| Crystal | System | Theory | Remark | In 3d core-level shift (CLS) from the mean In binding energy in the pristine film [eV] |
|---|---|---|---|---|
| amorphous InGaZnO₄ generated with a cooling rate of 270 K/ps | In atom (with a share of the trapped electrons; neighbours O at 1.99, 2.20 and 2.21 Å; nearest metal Zn at 2.53 Å; 4.02 Å from the defect) at interstitial H (charge -1; as a hydroxyl; nearest metals Zn at 2.1 Å, Ga at 2.3 Å, Ga at 2.5 Å, In at 2.9 Å and In at 3.2 Å) | HSE06 ΔSCF on r²SCAN geometries | not checked against measurements; a learned potential made the glass; metals trap two of the electrons, and in HSE06 such forms are almost never as stable as charge +1; includes a lasting rearrangement of the glass; without the cell's charged background, about 0.2 eV higher per unit of positive charge | -0.06 |
| a-In₂O₃ | In atom (neighbours O at 2.08, 2.13, 2.15, 2.18 and 2.20 Å; nearest metal In at 3.25 Å; 2.57 Å from the defect) at interstitial H (charge +1; as a hydroxyl; nearest metals In at 2.6 Å, In at 2.6 Å, In at 2.7 Å, In at 3.1 Å and In at 3.3 Å) | HSE06 ΔSCF on r²SCAN geometries | not checked against measurements; a learned potential made the glass; without the cell's charged background, about 0.2 eV higher per unit of positive charge | 0.12 |